{"compound": "In₂AlP₂As", "space_group": "P3m1", "method": "PBEsol", "bulk modulus [GPa]": 69}
{"compound": "Y₂CuAl₃", "space_group": "P3m1", "method": "MACE-MPA-0 (machine-learned potential)", "formation enthalpy [eV per atom]": -0.44}
{"compound": "Ag₆TeS₆", "space_group": "R3̄m", "method": "r2SCAN", "crystal density [g/cm3]": 5.836, "mean distance to the closest neighbouring atom [Å]": 2.452, "length of lattice vector a [Å]": 11.57, "lattice constant c [Å]": 7.122, "mean distance d_avg of the 3 nearest atoms from the S site [Å]": 2.522}
{"compound": "K6Au2Se3S", "space_group": "R3", "method": "WC", "remark": "doubtful: it includes the strain energy of another functional's geometry", "formation enthalpy [eV per atom]": -0.95}
{"compound": "LiGaSeS", "space_group": "I2₁2₁2₁", "method": "r2SCAN+D4", "formation enthalpy [eV per atom]": -1.15}
{"compound": "CsRb3TlBr5", "space_group": "P1", "method": "HSE06", "V/N [Å³/atom]": 43.1}
{"compound": "CuAu-ordered InGaP₂", "system": "+0.5% uniaxial strain along [001]", "method": "r2SCAN", "average strain perpendicular to the loading direction [%]": -0.165}
{"compound": "VSi₂", "space_group": "Fddd", "method": "PBEsol", "lowest Γ-point phonon frequency excluding acoustic modes (imaginary reported as negative) [cm⁻¹]": 201.7}
{"compound": "PbGe₃", "space_group": "Cmcm", "method": "PET-MAD-S 1.6 (machine-learned potential)", "formation enthalpy [eV per atom]": 0.14}
{"compound": "Mg₂Cu₂AsP", "space_group": "Imma", "method": "MACE-MPA-0 (machine-learned potential)", "bulk modulus [GPa]": 89}
{"compound": "RuIr₂Si₂", "space_group": "P3̄m1", "method": "PBEsol", "formation enthalpy [eV per atom]": -0.57}
{"compound": "H2SO4", "space_group": "C2/c", "method": "r2SCAN+D3(BJ)", "lowest Γ-point phonon frequency excluding acoustic modes (imaginary reported as negative) [cm⁻¹]": 55.01}
{"compound": "Zn2SiGeSb4", "space_group": "I-4", "method": "HISS", "V/N [Å³/atom]": 27.6}
{"compound": "Mg₂Zn₃S₄Se", "space_group": "I4̄m2", "method": "PBE0+SOC", "V/N [Å³/atom]": 21.6}
{"compound": "NaScBi₂O₆", "space_group": "R3", "system": "+3% biaxial strain in the (0001) plane", "method": "r2SCAN+D3(BJ)", "remark": "without LO-TO splitting", "highest optical phonon frequency at Γ [cm⁻¹]": 542}
{"compound": "Hf₄CN", "space_group": "Cmmm", "method": "PBEsol", "V/N [Å³/atom]": 15.5}